DFT results

According to HSE06, substitutional cadmium on the aluminum site (site 2 of 2) in Ga2AlAs3 [R3] (substitution level 1/4) (remark: doubtful) has a calculated largest energy gap near the Fermi level of 1.177 eV.
At the MACE-MPA-0+D3(BJ) (machine-learned potential) level, the (010) surface of IrSb2 [P2_1/c] (thickness t = 9.8 Å) shows a surface formation energy of 1.47 J/m².
At the HISS level, the (0001) surface of Rh2NiAl4 [R-3m] (thickness t = 6.7 Å) shows a DOS near EF (about ±0.2 eV) of 0.326 states/eV per atom.
According to r2SCAN+D3(BJ)+SOC, the (010) surface of Ga5AlN3Sb3 [Cm] (thickness t = 5.6 Å) has a conduction band minimum below the vacuum level of 4.21 eV.
At the r²SCAN level, the (100) surface of Co3Ga2Ge2 [Immm] (9.7 Å film) shows a DOS near EF (about ±0.2 eV) of 0.695 states/eV per atom.
According to r²SCAN, Y2RuNiGa4 [Amm2] has a DOS near EF (about ±0.4 eV) of 0.567 states/eV per atom.
According to HSE06, the (010) surface of Hf4NbC2N3 [Cm] (thickness t = 4.5 Å) has a calculated band gap of 0.00 eV.
According to vdW-DF-C09, the (100) surface of LaRuIrP2 [P4/nmm] (thickness t = 6.3 Å) (remark: doubtful: it includes the strain energy of another functional's geometry) has a surface formation energy of 1.96 J/m².
According to HSE06, neutral antisite nickel on the lanthanum sublattice (7-fold site) in La4Ni3Pb4 [R3] (33-atom supercell) has a DOS near EF (about ±0.4 eV) of 0.502 states/eV per atom.
According to r²SCAN, the (11-20) surface of LiSbO3 [R-3c] (7.8 Å film) has a conduction band minimum below the vacuum level of 5.96 eV.
At the LDA level, the (11-20) surface of KScS2 [R-3m] (7.6 Å film) shows a calculated band gap of 2.06 eV.
According to GGA-PBEsol, Ga2Ge2O7 [P2_1/c] has a volume of 12.0 Å^3/atom.
According to rSCAN, GaAl2AsSb2 [Cm] (remark: doubtful: it includes the strain energy of another functional's geometry) has a heat of formation of -0.35 eV/atom.
At the GGA-PBEsol level, SrCuIn3 [I4mm] shows a heat of formation of -0.32 eV/atom.
According to r2SCAN+rVV10, the (10-10) surface of Sr2NiCu [P6_3/mmc] (thickness t = 3.6 Å) has a surface formation energy of 0.94 J/m².
At the r²SCAN level, SrYAl4 [F-43m] shows a lattice constant a of 8.037 angstrom.
At the r²SCAN level, substitutional copper on the silver site (site 3 of 3) in ZrAg5 [P4/mmm] (substitution level 1/20) shows a ΔE_sub of 0.23 eV.
At the HSE06 level, Mg6CrWN8 [Cm] shows a mean interatomic distance between chromium and its 4 nearest neighbouring atoms of 1.737 angstrom and a mean interatomic distance between tungsten and its 4 nearest neighbouring atoms of 1.862 angstrom.
At the SevenNet-0 (machine-learned potential) level, substitutional nitrogen on the oxygen site in CdGeTeO6 [P312] (substitution level 1/18) shows a ΔE_sub of 4.56 eV.
According to HSE06, V3Mo [Immm] has a calculated band gap of 0.00 eV.
At the LDA level, Zn3Al3Ga2 [R-3m] shows a DOS near EF (about ±0.4 eV) of 0.310 states/eV per atom.
At the r2SCAN+rVV10+SOC level, the (010) surface of eta-AuSn4 [Ccce] (17.6 Å film) (remark: doubtful) shows a DOS near EF (about ±0.2 eV) of 0.466 states/eV per atom.
At the r²SCAN level, BaSrBiCl [Cm] (remark: doubtful) shows an effective mass of electrons of 0.44 m_0.
According to v2-sregTM, Co5Cu2 [C2/m] has a DOS near EF (about ±0.4 eV) of 0.840 states/eV per atom, a spin polarization near the Fermi level of -64.16 % and a highest spin magnetic moment among all atomic sites of 1.697 μB.